Calculated properties

According to HSE, TlSe-type InGaSe2 (space group I4/mcm) has a calculated band-gap energy of 0.22 eV.
At the r2SCAN+rVV10 level, Tl2CdSiTe4 (space group I-42m) (temperature: 300) shows a lattice thermal conductivity along the most conductive direction at 300 K (BTE, r2SCAN) of 0.66 W m-1 K-1, an isotropic average of the lattice thermal conductivity tensor at 300 K without isotopic disorder (phonon Boltzmann equation, r2SCAN meta-GGA) of 0.40 W m-1 K-1, a proportion of heat-carrying phonon scattering due to four-phonon interactions in an r2SCAN BTE calculation at 300 K of 27.3 %, a phonon mean free path at 50% cumulative lattice thermal conductivity at 300 K (BTE, r2SCAN) of 3.2 nm, a κL along a at 300 K (BTE, r2SCAN) of 0.25 W m-1 K-1 and a lattice thermal cond. κ_latt ∥ b (T = 300 K, r2SCAN, Boltzmann eq.) of 0.25 W m-1 K-1.
According to r2SCAN, quasi-harmonic to first order, BaEuF4 (space group I41/amd) has a r2SCAN-calculated average linear thermal expansivity at T = 300 K of 17.9 ppm/°C, an average linear thermal expansion coefficient from 300 to 1000 K calculated with r2SCAN of 18.9 ppm/°C, a r2SCAN Grüneisen parameter γ at 300 K of 1.67 and an isochoric temperature derivative of pressure at 300 K from r2SCAN of 3.54 MPa/K.
According to r²SCAN, Ba2Sn3O8 (space group C2/m) has a D_calc of 5.98 g/cm³, a decomposition energy (negative if stable) of 46 meV/atom and a cohesive energy of 5.09 eV atom⁻¹.
At the r²SCAN level, Ta2Zn3Al14Ge (space group I4/mmm) shows a V/N of 15.7 Å³ per atom.
According to GGA-PBEsol, HoNiC2 (space group Amm2) has an intrinsic resistivity at 300 K of 64.4 micro-ohm cm.
At the r²SCAN level, SrLaO2 (space group I41/amd) shows a formation enthalpy of -2.95 eV atom⁻¹.
According to r²SCAN, CaLuCuZn3As4 (space group P3m1) has a shear modulus G of 37 GPa and a Young's modulus of 96 GPa.
According to HSE, 2H-ZnS has a calculated band-gap energy of 3.35 eV. When it is measured, the band gap is 3.91 eV (2H, 2 K, gap at Gamma).
According to r²SCAN, KGaTe2 (space group I4/mcm) (carriers: holes, per-atom: 0.1) has a SC transition temperature (r2SCAN, hole-doped, 0.1 h⁺/atom) of 0.2 K, a Tc (anisotropic, r2SCAN, 0.1 holes/atom) of 0.2 K, a r2SCAN electron-phonon coupling constant λ at a doping of 0.1 holes per atom of 0.36 and a r2SCAN ωln for hole doping of 0.1 per atom of 7.7 meV.
According to r2SCANh, ZnWO4 (space group C2/m) has a calculated minimum direct energy gap of 4.06 eV, a calculated band gap with SOC of 3.54 eV, a D_calc of 6.81 g/cm³ and a decomposition energy (negative if stable) of 30 meV/atom. Experimentally, ZnWO4 (sanmartinite, P2/c) has a density of 7.872 g/cm³ (X-ray density).
According to HSEsol, ZnAl3As3Se (space group Pmn21) has a formation enthalpy of -0.64 eV atom⁻¹.